Simulation summary

With PBEsol, we obtain for Mo$_{3}$Hf$_{2}$SiCN$_{3}$ in Imm2, #44 an electronic DOS in a window of about ±0.2 eV centered on the Fermi energy of 0.368 states/eV per atom.
Calculations on GeMoS$_{3}$ in P2$_{1}$/m, #11 with LDA yield an electronic DOS in a window of about ±0.2 eV centered on the Fermi energy of 0.163 states/eV per atom.
Calculations on Hg$_{2}$CuAuSi$_{2}$ in F222, #22 with vdW-DF yield an electronic DOS in a window of about ±0.2 eV centered on the Fermi energy of 0.385 states/eV per atom.
With r²SCAN, we obtain for GaSb in R$\bar{3}$m, #166 (external pressure of 2 GPa) an electronic DOS in a window of about ±0.2 eV centered on the Fermi energy of 0.487 states/eV per atom, an average band velocity magnitude at E$_{F}$ of 13.54 10⁵ m/s, a C$_{11}$ of 67.60 GPa, a C$_{12}$ of 63.23 GPa, a C$_{13}$ of 52.89 GPa and a C$_{33}$ of 72.11 GPa.